crystal; space group; system; functional; remark; E_f [eV/atom]
BiCa2O6Sc; No. 225; -; DFT (r2SCAN); -; -2.5
BiSbS4; P1; P1 order with 50% unlike pairs; r2SCAN+D3(BJ); -; -0.4
C3HfTi3; No. 63; -; revTPSS; doubtful: it includes the strain energy of another functional's geometry; -0.9
In4La2Pb2Rh; No. 139; -; DFT-PBEsol; -; -0.5
Pt5Ta; No. 123; -; DFT (r2SCAN); -; -0.3
InAl3SbAs3; P1; -; DFT (r2SCAN); -; -0.5
Ga4Al2NSb5; Pm; -; DFT (r2SCAN); -; -0.1
Ba8Cd3Cu3Zn2; No. 1; -; DFT (r2SCAN); -; -0.1
Cu5Pt; No. 10; -; MACE-MPA-0 (machine-learned potential); -; -0.1
C5MoNbSi3; No. 160; -; DFT-PBEsol; -; 0.1
In3Ga5As7Sb; Pm; -; PET-OMat-S (machine-learned potential); -; -0.2
Br6CsI3Rb2; No. 12; -; DFT (LDA); doubtful: it includes the strain energy of another functional's geometry; -1.3
Ga3AlNAs3; P3m1; -; DFT (r2SCAN); -; -0.3
AsC2GaV4; No. 187; -; r2SCAN-L; -; -0.6
CInMnTi; No. 186; -; r2SCAN+rVV10; -; -0.4
CuZrF6; P-3; -; SevenNet-l3i5 (machine-learned potential); -; -2.8